Simulation summary

DD-RSH-CAM predicts that the Hf_Zr defect in tetragonal ZrO2 [P42/nmc, No. 137] (remark: this charge state isn't settled) has a nearest-neighbor Hf-O distance (charge state +2) of 2.00 angstrom and a displacement of Hf from the lattice site in charge state +2 of 0.29 angstrom.